First-principles data

When the etch step (*Si)2(*SiBr)SiBr + HBr(g) → (*Si)(*SiBr)SiBr2 + *SiH (HBr breaking the Si-Si back bond) on (2×1) Si(100) with Br on every dimer atom, one each (cell area 1.18 nm²) is calculated with r2SCAN+rVV10 (remark: this method missed its lab check on barriers; a higher saddle may lie on the way; other bonds change too; the product probably lies well above its usual form), the reverse activation barrier, E_a,rev is 0.89 eV. We ran RPBE//r2SCAN+rVV10 on the reaction SiH2CH3* + H* → SiH2* + CH4(g) (elimination from an adsorbed fragment; the group's CH3 leaves with the other site's H) at the two atoms of one dimer (Ge-SiH2CH3 and Ge-H) on otherwise hydrogen-covered silicon (001)-(2×1) surface (surface supercell of 2.36 nm²) (remark: not checked against measurements; the path's product lies well above the lowest) and found that its reverse reaction barrier relative to the adsorbed product state is 0.93 eV. We ran r2SCAN+rVV10 on the etch step (*O)3Si(OH) + HF(g) + NH3(g) → (*O)2SiF(OH) + *OH + NH3(g) (HF breaking the Si-O back bond, with NH3 as the proton's relay) on amorphous SiO₂ surface bearing 4.1 OH per square nanometre (site with one Si atom initially bonded to four O atoms (1.60, 1.63, 1.64, 1.64 Å), 1.45 nm² surface cell) (remark: this method missed its lab check on barriers; a higher saddle may lie on the way; one patch of a glass that a learned potential made; one site of one small amorphous model; the saddle covers only a later part of the step; the saddle covers only part of the step; the surface is metastable, as it has a lower form) and found that its activation energy of the reverse reaction, measured from the adsorbed products is 0.58 eV.